First-principles data

| compound | case | method | remark | result |
|---|---|---|---|---|
| anatase polymorph of TiO2 with 1 O-site vacancy and substitution of 2 Ti by Al per 8 formula units | lowest arrangement found, (001) film at 0% biaxial strain, space group P-1 | r²SCAN+rVV10 | not checked against measurements; the anatase cell is partly reconstructed | avg. bond distance for Al 1.819 Å; shortest Al bond length 1.778 Å; effective coordination number of Al 4.8; greatest distance of any Al atom from its ideal site 0.30 Å; avg. bond distance for Ti 1.931 Å; shortest Ti bond length 1.778 Å |
| 180° DW on (11-20) in wurtzite-type AlN | the armchair inversion boundary, at -3% biaxial strain across the polar axis | r²SCAN+rVV10 | - | ⟨d(Al)⟩ in the domain interior 1.861 Å; avg. Al bond length, DW region 1.851 Å; mean bond length of Al at the moving wall's transition state 1.846 Å |